crystal  space group  theory  result
YScAu  P-62m  DFT (r2SCAN)  ρλ figure of merit along the worst transport axis 51.1 ×10⁻¹⁶ Ω m²
Nb₅O₈Sr  P4/m  DFT (r2SCAN)  ρλ figure of merit along the worst transport axis 45.2 ×10⁻¹⁶ Ω m²
Ca₂GaMnSe₅  Cmc2₁  DFT (r2SCAN)  ρλ figure of merit along the worst transport axis 105 ×10⁻¹⁶ Ω m²; spin polarisation of the current 100 %
AsIn₂Ni₈  P4/mmm  DFT (r2SCAN)  ρλ figure of merit along the worst transport axis 19.9 ×10⁻¹⁶ Ω m²; spin polarisation of the current 25 %
Li₂MnO₆Pt  C2  DFT (r2SCAN)  ρλ figure of merit along the worst transport axis 179 ×10⁻¹⁶ Ω m²; spin polarisation of the current 100 %
CuMnP₂Se₆  C2  r2SCAN+rVV10  ρλ figure of merit along the worst transport axis 91.1 ×10⁻¹⁶ Ω m²; spin polarisation of the current 100 %
TaNbMo6  Amm2  DFT (r2SCAN)  ρλ figure of merit along the worst transport axis 11.0 ×10⁻¹⁶ Ω m²
Sr3Au2Al7  R-3m  DFT (r2SCAN)  ρλ figure of merit along the worst transport axis 22.0 ×10⁻¹⁶ Ω m²